Crystal & Space group & System & Theory & Remark & Result \\
\hline
tetragonal Cs5AuO2Te & No. 123 & [001] axis strained uniaxially by -0.75% & DFT-PBEsol & - & volume per atom 37.5 Å3/atom \\
stannite-type Cu2CdSnS4 & - & - & SevenNet-0 (machine-learned potential) & - & ΔEf -0.42 eV per atom \\
tetragonal CO2 & No. 136 & - & rVV10 & doubtful: two programs disagree under rVV10 & hole conductivity effective mass (directional harmonic mean) 3.165 m0 \\
Ti3Ir2Cu2Al & Pmm2 & - & PET-OMat-S (machine-learned potential) & without LO-TO splitting & highest phonon wavenumber at q = 0 (without LO–TO splitting) 319 cm^-1 \\